* a-SiO$_2$ surface, F surface density 4.1 nm⁻², ligand transfer F* + SiCl2(CH3)2 → Cl* + SiFCl(CH3)2, which hands Cl to a top Si atom (originally bonded to 3 O and 1 F), 1.45 nm^2 surface supercell: HSE06-D3(BJ)//r2SCAN+rVV10 (remark: not checked against measurements; one patch of a glass that a learned potential made) ΔE$_{ads}$ before reaction (negative if bound) -0.65 eV, reaction energy from the separated reactants to the separated products 0.10 eV, reaction energy with products still adsorbed, relative to the separated reactants -0.19 eV, E$_{des}$(product) 0.29 eV
* InGaZnO$_4$ (P2/m), Br hopping between interstitial positions, with its cations ordered, path: the lowest for long-range travel along one line, charge +1: DFT (r2SCAN) (remark: a rival form or path lies close; it may have changed its form; not checked against measurements) migration energy at +2% biaxial strain in the (001) plane 1.589 eV